First-principles data

- Zn$_2$Y$_2$Te in No. 187: r2SCAN surface energy of the lowest termination of the easiest face 0.84 J/m², work function of the lowest termination of the easiest face 4.36 eV
- Zn$_3$Sr$_2$ in No. 71: r2SCAN surface energy of the lowest termination of the easiest face 0.35 J/m², work function of the lowest termination of the easiest face 2.48 eV
- Hf$_4$C$_3$Sb in No. 194: r2SCAN surface energy of the lowest termination of the easiest face 0.24 J/m², work function of the lowest termination of the easiest face 4.81 eV
- AlTi$_3$N in No. 221: r2SCAN surface energy of the lowest termination of the easiest face 1.71 J/m², work function of the lowest termination of the easiest face 4.04 eV
- Hf$_4$C$_3$ in No. 166: r2SCAN surface energy of the lowest termination of the easiest face 1.88 J/m², work function of the lowest termination of the easiest face 4.79 eV
- HfSe in No. 129: r2SCAN surface energy of the lowest termination of the easiest face 0.14 J/m², work function of the lowest termination of the easiest face 3.36 eV
- Fe$_2$Zr$_3$Si$_3$ in No. 63: r2SCAN surface energy of the lowest termination of the easiest face 1.73 J/m²
- TlNb12Te16 in P-3: r²SCAN+rVV10 surface energy of the lowest termination of the easiest face 0.32 J/m², work function of the lowest termination of the easiest face 4.74 eV
- ZrSc$_8$N$_6$ in No. 148: r2SCAN surface energy of the lowest termination of the easiest face 1.58 J/m², work function of the lowest termination of the easiest face 4.52 eV
- Ti2C in Fd-3m: r2SCAN surface energy of the lowest termination of the easiest face 2.31 J/m², work function of the lowest termination of the easiest face 4.66 eV
- InSc$_4$N$_3$ in No. 194: r2SCAN surface energy of the lowest termination of the easiest face 1.04 J/m², work function of the lowest termination of the easiest face 4.36 eV
- AuSbTe in No. 15: r²SCAN+rVV10 surface energy of the lowest termination of the easiest face 0.40 J/m²
- AgSbTe in No. 12: r²SCAN+rVV10 surface energy of the lowest termination of the easiest face 0.29 J/m², work function of the lowest termination of the easiest face 4.49 eV
- Al$_3$CuHf$_2$ in No. 166: r2SCAN surface energy of the lowest termination of the easiest face 1.54 J/m², work function of the lowest termination of the easiest face 4.37 eV
- AlSr$_3$O in No. 221: r2SCAN surface energy of the lowest termination of the easiest face 0.53 J/m²
- Al$_3$Hf$_2$ in No. 43: r2SCAN surface energy of the lowest termination of the easiest face 1.89 J/m²
- Sn$_3$Zr$_5$C in No. 193: r2SCAN surface energy of the lowest termination of the easiest face 1.41 J/m², work function of the lowest termination of the easiest face 4.28 eV
- Sn$_2$Ni$_2$Ba in No. 12: r2SCAN surface energy of the lowest termination of the easiest face 0.47 J/m², work function of the lowest termination of the easiest face 1.97 eV
- Sc$_4$GeTe$_3$ in No. 65: r²SCAN+rVV10 surface energy of the lowest termination of the easiest face 0.65 J/m², work function of the lowest termination of the easiest face 3.56 eV
- ZrNbSb in I4/mmm: r2SCAN surface energy of the lowest termination of the easiest face 0.85 J/m², work function of the lowest termination of the easiest face 4.24 eV
- AlFe$_3$Si$_2$ in No. 164: r2SCAN surface energy of the lowest termination of the easiest face 2.15 J/m², work function of the lowest termination of the easiest face 4.59 eV
- 6H-AlCaSi: PBEsol surface energy of the lowest termination of the easiest face 0.96 J/m²
- ZrHf$_2$Ge$_2$ in No. 127: r2SCAN surface energy of the lowest termination of the easiest face 1.72 J/m²
- SnCd$_2$GeAs$_4$ in No. 82: r²SCAN+rVV10 surface energy of the lowest termination of the easiest face 0.69 J/m²
- InSc$_2$S in No. 194: r2SCAN surface energy of the lowest termination of the easiest face 0.90 J/m², work function of the lowest termination of the easiest face 3.38 eV
- Zn$_3$RhSr$_3$ in No. 12: r²SCAN+rVV10 surface energy of the lowest termination of the easiest face 0.49 J/m²
- famatinite-type Cu$_3$SbSe$_4$: r2SCAN surface energy of the lowest termination of the easiest face 0.29 J/m²
- BaRhAs in P63/mmc: r²SCAN+rVV10 surface energy of the lowest termination of the easiest face 0.75 J/m²
- Ti$_4$CO in No. 109: r2SCAN surface energy of the lowest termination of the easiest face 2.19 J/m²
- Zr4N3 in C2/m: r2SCAN surface energy of the lowest termination of the easiest face 1.62 J/m², work function of the lowest termination of the easiest face 2.79 eV
- Al$_3$CoY$_{10}$ in No. 194: r²SCAN+rVV10 surface energy of the lowest termination of the easiest face 1.13 J/m²
- Mo15Os in Pm-3m: r2SCAN surface energy of the lowest termination of the easiest face 2.94 J/m², work function of the lowest termination of the easiest face 4.58 eV